Computed values

r2SCAN+rVV10 run on SiMe3Cl adsorbed on α-quartz SiO2(0001) with 9.7 geminal silanols per nm², coverage 0.70 per nm², intact (remark: this method missed its lab check) finished: adsorption energy (negative if bound) = -0.40 eV
r2SCAN+rVV10 run on [AlMe2(OiPr)]2 adsorbed on hydroxylated α-Al2O3(0001), with 15.3 bridging OH per nm², coverage 0.73 per nm², intact (remark: not checked against measurements) finished: adsorption energy (negative if bound) = -0.91 eV
RPA@PBEsol//r2SCAN+rVV10 run on TiCl₄ over W(110) half covered by a (2×1) O adlayer in threefold hollows, coverage 0.88 per nm², intact (remark: not checked against measurements; partly dissociated, with a bond stretched by over 18%; at best metastable, as a reacted form is lower in r2SCAN+rVV10) finished: adsorption energy (negative if bound) = -1.55 eV
RPBE-D3//r2SCAN+rVV10 run on RuCp2 adsorbed on Ge(100)-(2×1), with one H on each dimer atom, coverage 0.78 per nm², intact (remark: not checked against measurements) finished: adsorption energy (negative if bound) = -0.53 eV